Crystal & Space group & Theory & Result \\
\hline
CdZn₃Be₂SeS₃Te₂ & P1, triclinic & HSE06 & direction-averaged hole mass mh (harmonic mean) 0.490 m₀; Hill-averaged shear modulus GH 31.51 GPa; Young's modulus (Voigt–Reuss–Hill average) 80.97 GPa; highest Γ-point phonon frequency of the simulation cell 524.3 cm-1; mixing energy relative to Be₂Zn₃CdSe₄Te₂ and Be₂Zn₃CdS₄Te₂ in the P1 structure 10.15 meV/atom; Hill-averaged Poisson ratio 0.285 \\
Cd₂CaC₃N₆ & C2/m, monoclinic & LDA & direction-averaged hole mass mh (harmonic mean) 1.295 m₀; Hill-averaged shear modulus GH 20.62 GPa; Young's modulus (Voigt–Reuss–Hill average) 57.92 GPa; highest Γ-point phonon frequency of the simulation cell 2082 cm-1; mixing energy relative to CdCN₂ and CaCN₂ in the R-3m structure -0.585 meV/atom; Hill-averaged Poisson ratio 0.405 \\